## niobium trialuminide [I4/mmm], P interstitial migration, easiest diffusion direction, lying in (001)
RPBE + harmonic transition-state theory on rescaled r²SCAN geometries and vibrations results
remark: not checked against measurements; most of the impurity would be trapped at vacancies, so a measured diffusivity would be lower
log10 diffusivity (m²/s, T = 100 °C): -14.6
log10 diffusivity (m²/s, T = 400 °C): -11.0
log10 diffusivity (m²/s, T = 800 °C): -9.3
activation energy for diffusion from the Arrhenius slope at 400 °C: 0.60 eV
log10 D0 (D0 in m²/s, T = 400 °C): -6.5

## amorphous In-Zn oxide (In:Zn = 5:1), In atom (neighbours O at 2.10, 2.17, 2.20 and 2.23 Å; H at 1.75 Å; nearest metal In at 3.02 Å; 1.75 Å from the defect) at an O vacancy holding one H (charge -1; as H on metal; the missing O was bonded to 4 In; nearest metals In at 1.9 Å, In at 2.0 Å, In at 2.3 Å, In at 2.9 Å and Zn at 3.7 Å)
HSE06 ΔSCF on r²SCAN geometries results
remark: not checked against measurements; a learned potential made the glass; it may ionize in a larger cell; metals trap two of the electrons, and in HSE06 such forms are almost never as stable as charge +1; without the cell's charged background, about 0.2 eV higher per unit of positive charge
In 3d core-level shift (CLS) from the mean In binding energy in the pristine film: -0.40 eV

## Co(CH2CHCH2)(CO)3 + TiCl4 → CoCl(CO)3 + Ti(CH2CHCH2)Cl3 (gas-phase ligand exchange)
r²SCAN-D4//ωB97X-D3(BJ) results
remark: not checked against measurements
H(TS) − H(separated reactants) at 298 K for triplet step 1 of 2: 138.9 kJ/mol

## monoclinic gallium oxide, N–Zn defect pair (N_O–Zn_Ga), charge +2, spin 1, on the Ga site with 4 O at a mean 1.84 Å and the O site with 3 Ga at a mean 1.91 Å, about C1 symmetry, nucleus: O with 3 Ga at 1.85 to 1.94 Å, 2.68 Å from the atom with the most spin
r²SCAN on HSE06 geometries results
remark: the ground state is unsure
¹⁷O quadrupole coupling constant: 5.40 MHz
Voronoi spin population of the atom: 0.032 electrons